First-principles data

At the a learned potential level, a-Al2O3–SiO2–La2O3 (52.8 mol% Al2O3, 37.4 mol% SiO2, 9.8 mol% La2O3) shows a density of 3.274 g cm⁻³, a total atom concentration of 77.550 atoms/nm³ and an average cation coordination of 4.618.